Simulation summary

Ni5Sn (C2/m) by r2SCAN meta-GGA => elastic constant (C46) -5.4 GPa
Mn4(C2O4)(PO4)2·2H2O (P21/c) by r2SCAN+U+rVV10 => elastic constant (C46) -11.4 GPa
monoclinic NaTl₃Cu₄Te₂O₁₂ (C2/m) by r2SCAN meta-GGA => elastic constant (C44) 49.1 GPa, elastic constant (C55) 21.7 GPa, elastic constant (C66) 8.0 GPa, elastic constant (C15) 6.0 GPa, elastic constant (C25) -4.7 GPa, elastic constant (C35) -17.9 GPa
hexagonal Sc₃PdIn₃Ge₂ (P6̄2m) by r2SCAN meta-GGA => elastic constant (C11) 126 GPa, elastic constant (C12) 85.8 GPa, elastic constant (C13) 64.0 GPa, elastic constant (C33) 144 GPa, elastic constant (C44) 58.8 GPa
monoclinic Pb₂(C₂O₄)Cl₂ (C2/m) by r2SCAN meta-GGA => elastic constant (C11) 70.4 GPa, elastic constant (C12) 19.3 GPa, elastic constant (C13) 26.7 GPa, elastic constant (C22) 69.8 GPa, elastic constant (C23) 18.3 GPa, elastic constant (C33) 58.2 GPa
Mg4Rh3Cu (I4/mmm) by r2SCAN meta-GGA => elastic constant (C11) 204 GPa, elastic constant (C12) 51.8 GPa, elastic constant (C13) 88.0 GPa, elastic constant (C33) 165 GPa, elastic constant (C44) 77.1 GPa, elastic constant (C66) 40.0 GPa
rhombohedral YOCl by r2SCAN+rVV10 => elastic constant (C11) 135 GPa, elastic constant (C12) 47.3 GPa, elastic constant (C13) 15.7 GPa, elastic constant (C33) 39.5 GPa, elastic constant (C44) 9.8 GPa, elastic constant (C14) 2.0 GPa
triclinic CrV(PO₄)₂ (P1) by r2SCAN+U => elastic constant (C44) 64.4 GPa, elastic constant (C55) 61.0 GPa, elastic constant (C66) 61.9 GPa, elastic constant (C14) -9.0 GPa, elastic constant (C15) -14.0 GPa, elastic constant (C16) -8.1 GPa